Simulation summary

MoTaS4 (space group P-6m2, No. 187); PBEsol; density of states within about 0.2 eV of the Fermi energy: 0.390 states/eV per atom
Ti3Hf2CN4 (space group R3m, No. 160), +0.75% shear deformation between [0001] and [1-100]; revTPSS; density of states within about 0.2 eV of the Fermi energy: 0.347 states/eV per atom
KB2C6 (space group Amm2, No. 38); PBE+D3; density of states within about 0.2 eV of the Fermi energy: 0.228 states/eV per atom
In4S3Te3 (space group C2/m, No. 12); rVV10; density of states within about 0.2 eV of the Fermi energy: 0.193 states/eV per atom
VHfN2 (space group P-6m2, No. 187); PBE; density of states within about 0.2 eV of the Fermi energy: 0.451 states/eV per atom; mean Fermi speed: 3.221 10⁵ m/s
CoFe3B2 (space group Fmm2, No. 42); LDA; density of states within about 0.2 eV of the Fermi energy: 0.787 states/eV per atom; spin polarization near the Fermi level: -1.33 %; maximum local spin moment: 1.604 μB
copper dialuminide (space group I4/mmm, No. 139), (001) in-plane biaxial strain of +1.2%; PW91; density of states within about 0.2 eV of the Fermi energy: 0.359 states/eV per atom; mean Fermi speed: 11.22 10⁵ m/s
VTa4C5 (space group C2/m, No. 12); SCAN; density of states within about 0.2 eV of the Fermi energy: 0.324 states/eV per atom
NiPdGeSi (space group Pm, No. 6); r²SCAN; density of states within about 0.2 eV of the Fermi energy: 0.281 states/eV per atom
fluorite-type PtSn2 (space group Fm-3m); PBE; density of states within about 0.2 eV of the Fermi energy: 0.333 states/eV per atom; mean Fermi speed: 9.108 10⁵ m/s
HfV2Si (space group Fm-3m, No. 225), +3% uniaxial strain parallel to [001]; LDA (remark: doubtful); density of states within about 0.2 eV of the Fermi energy: 0.981 states/eV per atom; mean Fermi speed: 1.908 10⁵ m/s
AuPb2 (space group I4/mcm); WC; density of states within about 0.2 eV of the Fermi energy: 0.391 states/eV per atom
RhRu9 (space group P-6m2, No. 187), (0001) in-plane biaxial strain of -3%; LDA; density of states within about 0.2 eV of the Fermi energy: 0.799 states/eV per atom
α-nickel monosulfide, (11-20) in-plane biaxial strain of +2.4%; PBEsol; density of states within about 0.2 eV of the Fermi energy: 0.604 states/eV per atom; strain energy Es: 6.413 meV atom⁻¹; average in-plane stress (tensile positive): 3.484 GPa
corundum-type titanium sesquioxide; PBE (remark: doubtful); density of states within about 0.2 eV of the Fermi energy: 0.400 states/eV per atom
Zn3SeTe2 (space group P-3m1); PBE; density of states within about 0.2 eV of the Fermi energy: 0.416 states/eV per atom
Li2Ag3In3 (space group Cm); PBE (remark: doubtful: the k-mesh, or the interpolation on it, may be too coarse); density of states within about 0.2 eV of the Fermi energy: 0.296 states/eV per atom
HfWO4 (space group Cmmm, No. 65); PBEsol; density of states within about 0.2 eV of the Fermi energy: 0.699 states/eV per atom
HfTaC2 (space group P-6m2, No. 187); LAK; density of states within about 0.2 eV of the Fermi energy: 0.556 states/eV per atom; mean Fermi speed: 3.896 10⁵ m/s
NiAs-type palladium monoantimonide; PBE; density of states within about 0.2 eV of the Fermi energy: 0.449 states/eV per atom; mean Fermi speed: 8.202 10⁵ m/s
MoAlN2 (space group P-3m1, No. 164); PBE; density of states within about 0.2 eV of the Fermi energy: 0.291 states/eV per atom; mean Fermi speed: 6.336 10⁵ m/s
PtCrS4 (space group P2/m, No. 10), (100) in-plane biaxial strain of +3%; r²SCAN; density of states within about 0.2 eV of the Fermi energy: 0.344 states/eV per atom; spin polarization near the Fermi level: 9.24 %; maximum local spin moment: 2.703 μB
Ni3CoGe2Si2 (space group Pm, No. 6); WC; density of states within about 0.2 eV of the Fermi energy: 0.302 states/eV per atom
Ga4S3Te3 (space group C2/m, No. 12), at 3 GPa; LDA; density of states within about 0.2 eV of the Fermi energy: 0.249 states/eV per atom